Compound & Symmetry & Case & Functional & Result \\
\hline
hafnium oxysulfide (HfOS) & P213, cubic & Hf self-interstitial & hybrid DFT (HSE06) & transition level above valence band (+4/+3) 1.13 eV; transition level below conduction band (+4/+3) 2.88 eV; transition level above valence band (+3/+2) 2.03 eV; transition level below conduction band (+3/+2) 1.99 eV; transition level above valence band (+2/+1) 2.97 eV; transition level below conduction band (+2/+1) 1.05 eV \\
PdGeS3 & C2/m, monoclinic & Pd on the Ge site & r²SCAN+rVV10 with HSE06 band edges & unpaired electrons (charge +1) 1; unpaired electrons (charge 0) 0.00; unpaired electrons (charge -1) 1; unpaired electrons (charge -2) 0.00 \\